Calculated properties

Ti$_{7}$Co$_{6}$ [R$\bar{3}$m]
functional: DFT-r2SCAN
electronic DOS at the Fermi energy: 0.79 per eV per atom